formula	system	method	remark	result
clean Si(100)-p(2×2) with buckled dimers	N atom (in C6H18N3Ti; bonded to 2 C and Ti, and to Si of the surface) of the adsorbed product of the step Ti(NMe2)4 → Ti(NMe2)3* + NMe2*, coverage 0.85 × 10¹⁴ cm⁻²	r²SCAN on r²SCAN+rVV10 geometries	the product may have lower forms	net Bader charge of the nitrogen atom in the ground state -1.50 e; final-state partial charge on N from Bader analysis, including the charge of the core hole -1.34 e; ΔN_Bader of the adsorbate (core-hole state minus ground state, overestimates charge transfer) 0.27
pristine (0001) facet of β-phase Si₃N₄	surface N atom (bonded to 2 Si, and to Ti of the adsorbate; 0.2 Å below the adsorbate-free surface's top heavy atom) beside intact adsorbed Ti(OiPr)4, coverage 0.67 × 10¹⁴ cm⁻²	r²SCAN on r²SCAN+rVV10 geometries	the surface is metastable, as it has a lower form	net Bader charge of the nitrogen atom in the ground state -2.07 e; final-state partial charge on N from Bader analysis, including the charge of the core hole -1.61 e
hydroxylated cubic bixbyite In₂O₃(111) (3.4 bridging OH/nm²)	N atom (in C8H24N4Ta; bonded to 2 C and Ta, and to In of the surface) of the adsorbed product of the step O-H* + Ta(NMe2)5 → O-Ta(NMe2)4* + HNMe2, coverage 0.56 × 10¹⁴ cm⁻²	r²SCAN on r²SCAN+rVV10 geometries	the product may have lower forms	net Bader charge of the nitrogen atom in the ground state -1.24 e; final-state partial charge on N from Bader analysis, including the charge of the core hole -1.19 e; ΔN_Bader of the adsorbate (core-hole state minus ground state, overestimates charge transfer) 0.24
TiN(111) with a full NH adlayer extending the nitrogen sublattice	N atom (in C6H18N3Zr; bonded to 2 C and Zr; accepting an H bond from N; one of 3 alike) of the adsorbed product of the step N-H* + Zr(NMe2)4 → N-Zr(NMe2)3* + HNMe2, coverage 1.08 × 10¹⁴ cm⁻²	r²SCAN on r²SCAN+rVV10 geometries	an idealized termination; the product may have lower forms; the hole is probably overscreened in this small cell	final-state partial charge on N from Bader analysis, including the charge of the core hole -1.20 e; ΔN_Bader of the adsorbate (core-hole state minus ground state, overestimates charge transfer) 0.42
bare anatase-phase TiO₂ (101) substrate	N atom (bonded to 2 C and Si) of intact adsorbed SiH(NMe2)3, coverage 0.86 × 10¹⁴ cm⁻²	r²SCAN on r²SCAN+rVV10 geometries	at best metastable, as a reacted form is lower	net Bader charge of the nitrogen atom in the ground state -1.59 e; final-state partial charge on N from Bader analysis, including the charge of the core hole -1.34 e; ΔN_Bader of the adsorbate (core-hole state minus ground state, overestimates charge transfer) 0.12
hexagonal La₂O₃	N–Si defect pair (N_O–Si_La), charge -2, on the O site with 6 La at 2.73 Å, atom: N with 1 Si at 1.81 Å and 5 La at 2.55 to 2.90 Å, part of the defect	r²SCAN	-	net Bader charge on N in the ground state -2.01 e
aluminum nitride (AlN)	Sc–Sc defect pair (Sc_Al–Sc_Al), charge 0, atom: N with 4 Al at 1.91 to 1.94 Å and 1 Sc at 2.88 Å, 2.9 Å from the defect	r²SCAN	-	net Bader charge on N in the ground state -2.40 e; defect-induced change in the Bader charge on nitrogen 0.00 e
bare Ni(111)	N atom (in NH2; bonded to 2 H, and to 2 Ni of the surface) of the adsorbed product of the step NH3 → NH2* + H* (NH3 dissociates at a bond to H), coverage 1.20 per nm²	r²SCAN on r²SCAN+rVV10 geometries	the product may have lower forms	net Bader charge of the nitrogen atom in the ground state -1.18 e; final-state partial charge on N from Bader analysis, including the charge of the core hole -1.24 e; ΔN_Bader of the adsorbate (core-hole state minus ground state, overestimates charge transfer) 0.59
TiN(001)/amorphous Al₂O₃/TiN(001)	N atom (bonded to 6 Ti at 2.10 to 2.12 Å; 3.0 Å from the defect's centre; 2.1 Å into the electrode from the electrode's other outer plane) at O on N's site (4.2 Å into the electrode from the electrode's outer plane) in a stack	r²SCAN	one small model of the interface; the stack has a lower, rebuilt form	ground-state net Bader charge on the nitrogen atom -1.85 e
gallium nitride (GaN)	Ca–Ge defect pair (Ca_Ga–Ge_Ga), charge state 0	r²SCAN	-	net atomic charge from Bader analysis for one N atom 3.7 Å from the center of the defect -1.67 e; net atomic charge from Bader analysis for one Ga atom 4.0 Å from the center of the defect 1.61 e; 2-atom average of the Ga net atomic charge (Bader) at 4.2 Å from the defect center 1.62 e; 2-atom average of the Ga net atomic charge (Bader) at 4.6 Å from the defect center 1.62 e
amorphous Al2O3 with 7.2 OH per nm²	N atom (in C16H41N4Ta; bonded to C and Ta) of reacted Ta(NtBu)(NEt2)3 (turned into C16H41N4Ta (with H2 from the slab, on O)), coverage 0.45 per nm²	r²SCAN on r²SCAN+rVV10 geometries	one small patch, and a learned potential made the glass; the surface is metastable, as it has a lower form; other products may be lower	net Bader charge of the nitrogen atom in the ground state -1.25 e; final-state partial charge on N from Bader analysis, including the charge of the core hole -1.14 e; ΔN_Bader of the adsorbate (core-hole state minus ground state, overestimates charge transfer) 0.16
clean Ti(0001) surface	N atom (in C4H10NSi; bonded to 2 C and Si) of reacted SiMe2(NMe2)2 (split into C4H10NSi (on Ti), 2 × H (on Ti) and C2H6N (on Ti)), coverage 0.84 × 10¹⁴ cm⁻²	r²SCAN on r²SCAN+rVV10 geometries	other products may be lower	net Bader charge of the nitrogen atom in the ground state -1.55 e